Computed values

With DLPNO-CCSD(T)/CBS//B3LYP-D4 plus ωB97M-V/SMD solvation, we obtain for the aqueous cleavage of the Si-Si bond of SiH2(OH)-SiH3 (a cluster model of silicon) by HF with H3O⁺ (3 further explicit waters, etchant at 1 mol/L, its parts already together, associative path) (remark: this method missed its lab check) a Gibbs energy of the reactant complex relative to the separated reactants (25 °C) of 27.2 kJ/mol, a Gibbs energy of the first transition state relative to the separated reactants (Si-F forms and 3 H transfers, 25 °C) of 56.0 kJ/mol, a Gibbs energy of the intermediate relative to the separated reactants (adduct, 25 °C) of 13.7 kJ/mol, a Gibbs energy of the second transition state relative to the separated reactants (Si-Si breaks and 3 H transfers, 25 °C) of 115.2 kJ/mol and a Gibbs energy of the product complex relative to the separated reactants (25 °C) of -107.0 kJ/mol.
With ωB97M-V/C-PCM//B3LYP-D4, we obtain for the aqueous cleavage of the Ge-O bond of GeH(GeH3)2-OH (a cluster model of germanium) by OH⁻ (explicit solvation by 3 further H2O, 1 mol dm⁻³ etchant, by an associative mechanism) (remark: this method missed its lab check) a Gibbs energy of the reactant complex relative to the separated reactants (25 °C) of 11.4 kJ/mol, a Gibbs energy of the first transition state relative to the separated reactants (Ge-O forms and H transfer, 25 °C) of 34.0 kJ/mol, a Gibbs energy of the intermediate relative to the separated reactants (adduct, 25 °C) of 23.3 kJ/mol, a Gibbs energy of the second transition state relative to the separated reactants (Ge-O breaks and H transfer, 25 °C) of 32.9 kJ/mol and a Gibbs energy of the product complex relative to the separated reactants (25 °C) of 12.8 kJ/mol.
Calculations on the aqueous cleavage of the Si-Si bond of SiF3-SiH2PH2 (a cluster model of phosphorus-doped silicon) by HF (explicit solvation by 3 further H2O, 1 mol dm⁻³ etchant, by an associative mechanism) with PBE0-D3(BJ)/SMD//B3LYP-D4 (remark: this method missed its lab check) yield a Gibbs energy of the reactant complex relative to the separated reactants (25 °C) of 32.2 kJ/mol, a Gibbs energy of the first transition state relative to the separated reactants (Si-F forms, Si-O forms and H transfer, 25 °C) of 57.5 kJ/mol, a Gibbs energy of the intermediate relative to the separated reactants (adduct, 25 °C) of 42.1 kJ/mol, a Gibbs energy of the second transition state relative to the separated reactants (Si-Si breaks and H transfer, 25 °C) of 111.3 kJ/mol and a Gibbs energy of the product complex relative to the separated reactants (25 °C) of -81.0 kJ/mol.
Calculations on the oxidation of the Ge–Si bond in the SiGe cluster model GeH3-SiH3 by ClO⁻ in water (oxidation in a single elementary step, 1 molar etchant, 3 more waters included explicitly) with ωB97M-V/SMD//B3LYP-D4 (remark: this method missed its lab check) yield a Gibbs energy of the reactant complex relative to the separated reactants (25 °C) of 30.5 kJ/mol, a Gibbs energy of the transition state relative to the separated reactants (Ge-O forms, Si-O forms, Ge-Si breaks and O-Cl breaks, 25 °C) of 61.9 kJ/mol and a Gibbs energy of the product complex relative to the separated reactants (25 °C) of -375.7 kJ/mol.